Computed values

Formula  Symmetry  Theory  Result
K2SrUSe4  P2/m  r²SCAN+rVV10  magnetisation 0.094 T
Rb3LaNp2Te6  C2/m  r²SCAN+rVV10  magnetisation 0.20 T
FeNi6Rh  P4/mmm, tetragonal  DFT-r2SCAN  magnetisation 1.13 T; spin polarisation at Fermi level -69 %
GdMn4Al8  I4/mmm, tetragonal  DFT-r2SCAN  magnetisation 0.22 T; spin polarisation at Fermi level -45 %
Cs2BiCu3F12  R-3m, rhombohedral  DFT-r2SCAN  magnetisation 0.16 T; spin polarisation at Fermi level -100 %
Cs2K3PuO6  C2/m, monoclinic  r²SCAN+U  magnetisation 0.047 T
BaCr(PO4)2  P-3, trigonal  r²SCAN+U  magnetisation 0.15 T
NpSe4Cl6  P-1, triclinic  r²SCAN+rVV10  magnetisation 0.11 T
Ni2Mn3O8  Pmn2_1, orthorhombic  r²SCAN+U  magnetisation 0.45 T
Li2MgCrF6  P1  r²SCAN+U  magnetisation 0.44 T
Na2BaCoV2O8  P-3, trigonal  r²SCAN+U  magnetisation 0.19 T
Ca2MnIr2  Immm, orthorhombic  DFT-r2SCAN  magnetisation 0.045 T; spin polarisation at Fermi level -12 %
Rb2HgPuO6  C2/m, monoclinic  DFT-r2SCAN  magnetisation 0.13 T; spin polarisation at Fermi level -100 %
C18H26CuN4O8S2  P-1  r²SCAN+rVV10  magnetisation 0.022 T
Bi2CuF11  P-1  DFT-r2SCAN  magnetisation 0.059 T; spin polarisation at Fermi level -39 %
RbCdRuBr6  C2, monoclinic  r²SCAN+rVV10  magnetisation 0.040 T
Li3Pu3VS8  R-3m, rhombohedral  DFT-r2SCAN  magnetisation 0.58 T; spin polarisation at Fermi level 100 %
Sr8Mg2Ga  C2/m, monoclinic  DFT-r2SCAN  magnetisation 0.021 T; spin polarisation at Fermi level -47 %
MnCo2GaN  P4/mmm, tetragonal  DFT-r2SCAN  magnetisation 1.10 T; spin polarisation at Fermi level -56 %
La2YSi2  P4/mbm, tetragonal  DFT-r2SCAN  magnetisation 0.051 T; spin polarisation at Fermi level 9 %
EuLuCuTe3  Cmcm, orthorhombic  r²SCAN+rVV10  magnetisation 0.49 T
NaTlPuF6  P-31c, trigonal  DFT-r2SCAN  magnetisation 0.26 T
Sc6PtSb2  P-62m, hexagonal  DFT-r2SCAN  magnetisation 0.24 T; spin polarisation at Fermi level 37 %
Sr2MgPuO6  P2_1/c, monoclinic  r²SCAN+U  magnetisation 0.17 T
UFe4Al8  I4/mmm, tetragonal  DFT-r2SCAN  magnetisation 0.13 T; spin polarisation at Fermi level 9 %
CH2CoO3  R-3  r²SCAN+U+rVV10  magnetisation 0.16 T
Y4Pt  I-42d, tetragonal  DFT-r2SCAN  magnetisation 0.094 T; spin polarisation at Fermi level 9 %
PuOF2  C2/c  DFT-r2SCAN  magnetisation 0.72 T
Na5Li4Ti5O14  P1, triclinic  r²SCAN+U  magnetisation 0.041 T
Na3CoIn3O8  R-3m, rhombohedral  r²SCAN+U  magnetisation 0.062 T
Ba3Zn4Si2  C2/m, monoclinic  DFT-r2SCAN  magnetisation 0.031 T; spin polarisation at Fermi level 0.0 %
Fr2EuAgBr6  Fm-3m  r²SCAN+rVV10  magnetisation 0.20 T; spin polarisation at Fermi level 99 %